Computed values

transition-state theory on ωB97M(2)//PBE0-D3(BJ) run on gas-phase reaction Rh(EtCp)(CO)2 + NH3 → Rh(NH2)(CO)2 + EtCpH (remark: not checked against measurements; the saddle lies below the separated products; the barrier from the reactants' complex may be much higher) finished: log10 of the pseudo-first-order rate constant in s⁻¹ at 100 Pa of co-reactant and 200 °C = -14.3, log10 of the pseudo-first-order rate constant in s⁻¹ at 100 Pa of co-reactant and 300 °C = -10.6, log10 of the pseudo-first-order rate constant in s⁻¹ at 100 Pa of co-reactant and 400 °C = -8.7
rev-vdW-DF2 run on substitutional I on one Si site 4.6 Å below the Si-terminated NiSi₂(111) surface finished: I height above the topmost atoms of the clean surface = -4.49 Å, I displacement from the ideal lattice site = 0.12 Å, closest iodine–nickel contact distance = 2.50 Å, closest iodine–silicon contact distance = 2.89 Å, partial charge on I from Bader analysis = 0.00 e, maximum host-atom displacement = 0.31 Å
HSE run on low quartz (SiO₂), Hᵢ-Zr_Si pair, charge 0, spin 1/2, about C1 symmetry, nucleus: O with 2 Si at 1.61 to 1.62 Å, 3.36 Å from the atom with the most spin (remark: this charge is never the stable one) finished: Np↑ − Np↓ in the atom's PAW sphere = 0.005 electrons
HSE06 + Boltzmann transport with a constant relaxation time run on Li₂La₂Ge₃ (Cmcm, orthorhombic), r2SCAN structure, axes a < c < b (remark: the same calculation in r2SCAN missed its lab check on Hall coefficients for a constant mean free path; a component's sign depends on the scattering that is assumed; so anisotropic that a polycrystal's value can lie far from the mean) finished: ordinary Hall coefficient for B ∥ a and ωcτ ≪ 1 at 295 K (RH < 0 for electrons) = 3.47 ×10⁻¹⁰ m³/C, weak-field ordinary Hall coefficient at 295 K with the magnetic field along the b axis = 32.9 ×10⁻¹⁰ m³/C, RH (ordinary, B → 0, B ∥ c, T = 295 K, negative if electron-like) = 60.2 ×10⁻¹⁰ m³/C, ordinary Hall effect (OHE) coefficient averaged over orientations at 295 K (weak field, negative for electrons) = 32.2 ×10⁻¹⁰ m³/C
binary-encounter-Bethe (BEB) theory on Hartree-Fock orbitals with an ωB97M-V threshold run on gaseous MgCl(OH), name: chloro(hydroxo)magnesium (remark: not checked against measurements) finished: total electron impact ionisation cross-section at 12 eV = 0.204 Å², total electron impact ionisation cross-section at 15 eV = 1.38 Å², total electron impact ionisation cross-section at 20 eV = 3.30 Å², total electron impact ionisation cross-section at 30 eV = 5.66 Å², total electron impact ionisation cross-section at 50 eV = 7.45 Å², total electron impact ionisation cross-section at 70 eV = 7.75 Å²
r2SCAN+rVV10 run on initially bare NiAl(110), after adsorbing 17.3 N per nm², 0.92 nm² cell (remark: a rebuilt layer, which a real surface needn't reach; from a provisional projection) finished: mean Ni–Al back-bond ICOHP on the unmodified surface (bonds that stay intact, surface Ni later lifted and bonded to 2 added N) = -1.63 eV, post-modification average ICOHP of the intact back-bonds to Al from a raised surface Ni coordinated to 2 added N = -0.20 eV
r2SCAN ΔSCF run on a-InGaZnO (In:Ga:Zn = 1:1:2), O atom (neighbours Zn at 1.88 Å (which has 3 O), Zn at 2.09 Å (4 O), In at 2.13 Å (5 O), In at 2.26 Å (6 O); 2.23 Å from the defect) at an O vacancy (charge +2; the missing O was bonded to 1 Ga and 2 Zn; nearest metals Zn at 1.9 Å, Zn at 2.1 Å, Ga at 2.6 Å, Ga at 3.1 Å and Zn at 3.2 Å) (remark: not checked against measurements; a learned potential made the glass; without the cell's charged background, about 0.2 eV higher per unit of positive charge) finished: O 1s core-level binding energy shift relative to the O average in the defect-free film = 0.04 eV
ωB97M-V//PBE0-D3(BJ) run on the gas-phase reaction P(OEt)3 → P(OEt)2 + OEt (remark: not checked against measurements) finished: reaction enthalpy for bond cleavage at 298 K = 385.9 kJ/mol, Gibbs free energy of reaction at 298 K and 1 bar = 324 kJ/mol, Gibbs free energy of reaction at 500 K and 1 bar = 280 kJ/mol, Gibbs free energy of reaction at 700 K and 1 bar = 236 kJ/mol
binary-encounter-Bethe (BEB) theory on Hartree-Fock orbitals with an ωB97M-V threshold run on gaseous BCl2(OMe), name: dichloro(methoxy)borane (remark: not checked against measurements) finished: peak total electron-impact ionisation cross-section = 11.4 Å², electron energy at the ionization cross section maximum = 78 eV
ωB97M-V//ωB97X-D3(BJ) run on gaseous Mo(NtBu)H2⁺, cation of: (tert-butylimido)dihydridomolybdenum finished: GS spin multiplicity = 2
RPBE run on Cu monomer on Co(0001) with a quarter of the first-layer atoms replaced by Sn (remark: not checked against measurements; the added element's arrangement is assumed) finished: adatom migration barrier for hopping in the most favorable direction = 0.400 eV
scalar-relativistic ωB97M-V run on isolated neutral V–Ga atom pair, lowest electronic state found, classical scattering by the repulsive part of the potential, by centre-of-mass energy (remark: not checked against measurements) finished: momentum-transfer cross section at 100 eV = 3.60 Å², momentum-transfer cross section at 300 eV = 2.15 Å², momentum-transfer cross section at 1000 eV = 1.09 Å², momentum-transfer cross section at 3000 eV = 0.564 Å²
HSE06 on r2SCAN geometries run on a-InGaZnO (In:Ga:Zn = 1:1:4), Ga atom (bonded to 4 O; 3.44 Å from the defect) at an O vacancy holding one H (charge +1; as H on metal; the missing O was bonded to 2 Ga and 1 Zn; nearest metals Zn at 1.9 Å, Ga at 1.9 Å, Ga at 1.9 Å, Ga at 3.2 Å and Ga at 3.4 Å) (remark: such values missed their lab check; a learned potential made the glass) finished: NQCC C_Q for Ga-71 = 31.3 MHz
ωB97M-V//ωB97X-D3(BJ) run on the gas-phase addition MoO2I2 + SiH4 → MoO(SiH3)(OH)I2 (remark: not checked against measurements) finished: activation enthalpy at 298 K relative to the separated reactants on the singlet surface = 172.6 kJ/mol
HSE run on wurtzite AlN (P63mc), interstitial Mo (remark: a lower state may be missing; less sure for a partly filled d or f shell; the host's gap may be too narrow; the guest may have taken a host atom's site; this method missed its lab check) finished: (4+/3+) defect level above the top of the valence band = 0.57 eV, (4+/3+) defect level below the bottom of the conduction band = 5.03 eV
transition-state theory on r2SCAN+rVV10 run on amorphous TiO₂ with 4.1 OH/nm², reaction [C6H6N]* + MoCl5 → Cl* + [C6H6N]MoCl4 at a full inhibitor layer of aniline (bound by aniline + OH* → C6H6N* + H2O; 2.7 per nm²), 1.46 nm² cell, gas at 10 Pa (remark: not checked against measurements; from a constrained structure, not a true saddle; in the adsorbed product the ligand only bridges to the surface; its electronic state is in doubt; one patch of a glass that a learned potential made; the products lie above the transition state; with estimated vibrations) finished: log10 of net reaction events per site per second at 250 °C, disregarding competing reactions = 4.1, log10 of net reaction events per site per second at 400 °C, disregarding competing reactions = 4.1, log10 of net reaction events per site per second at 550 °C, disregarding competing reactions = 4.0
scalar-relativistic LDA run on an isolated pair of neutral Se and Sn atoms, lowest electronic state found, relative to the separate atoms (remark: not checked against measurements) finished: two-body interaction energy at 0.3 Å separation = 10149.1 eV, two-body interaction energy at 0.35 Å separation = 6865.8 eV, two-body interaction energy at 0.4 Å separation = 4856.8 eV, two-body interaction energy at 0.45 Å separation = 3419.2 eV, two-body interaction energy at 0.5 Å separation = 2458.0 eV, two-body interaction energy at 0.6 Å separation = 1379.5 eV
LAK with a full core hole on r2SCAN geometries run on amorphous In-Ga-Zn oxide (In:Ga:Zn = 2:1:2), O atom (neighbours In at 2.03 Å (which has 4 O), In at 2.12 Å (5 O), In at 2.25 Å (5 O), In at 2.30 Å (6 O); 1.85 Å from the defect) at an O vacancy (charge +2; the missing O was bonded to 2 In and 1 Zn; nearest metals In at 2.3 Å, In at 2.4 Å, Zn at 2.8 Å, In at 2.8 Å and In at 3.1 Å), 1 eV broadening, energy scale calibrated to ZnO's measured peak (remark: such values missed their lab check; a learned potential made the glass) finished: onset energy of the oxygen K-edge NEXAFS spectrum at the 0.25 Mb level = 531.68 eV, absorption-weighted mean photon energy ⟨E⟩ at the O K edge from 528 to 548 eV = 538.44 eV, O K-edge XANES peak energy (peak 1 of 3) = 533.1 eV, absorption peak position E_peak at the O K edge (peak 2 of 3) = 539.3 eV, O K-edge absorption peak energy (3rd of 3 peaks) = 542.0 eV
ωB97X-D3(BJ) run on gaseous HfCl4(SMe2)⁺, doublet, cation of: tetrachloro(dimethyl sulfide)hafnium finished: maximum Cl–Hf–S valence angle = 165 deg
LAK on r2SCAN geometries run on a-InGaZnO (In:Ga:Zn = 4:1:1), In atom (bonded to 5 O; to 6 O without the defect; 2.26 Å from the defect) at an O vacancy (charge 0; the missing O was bonded to 2 In and 2 Ga; nearest metals Ga at 1.5 Å, Ga at 1.7 Å, In at 2.3 Å, In at 2.4 Å and Ga at 3.4 Å) (remark: such values missed their lab check, which had only other elements; a learned potential made the glass; the structure isn't a minimum in HSE06) finished: ¹¹⁵In quadrupolar coupling constant C_Q = 119 MHz
B2GP-PLYP-D3(BJ)//ωB97X-D3(BJ) run on gaseous TiF2(NH2), name: amidodifluorotitanium (remark: not checked against measurements) finished: first vertical ionization energy = 8.23 eV, ionization energy (adiabatic) = 8.05 eV, VEA = 0.36 eV
rev-vdW-DF2 with HSE06 band edges run on cubic Sc₂O₃, B_O, with the pure elements as reservoirs (remark: not checked against measurements) finished: defect formation enthalpy with the Fermi energy at midgap = 6.17 eV, equilibrium charge state for a mid-gap Fermi level = 3 e
rev-vdW-DF2 run on Ru_1 on monolayer MoS₂ (remark: the same calculation in r2SCAN+rVV10 missed its lab check on metal adatoms) finished: adatom adsorption energy, E_ads = E(slab+atom) − E(slab) − E(atom) = -3.191 eV
ωB97X-D3(BJ) run on gaseous PCl2(SH)⁺, doublet, cation of: dichloro(sulfanyl)phosphine finished: distance from central P to ligand Cl = 1.957 Å, P–S distance = 2.027 Å, angle Cl-P-Cl = 111 deg, smallest ∠(Cl–P–S) = 107 deg, maximum Cl–P–S valence angle = 114 deg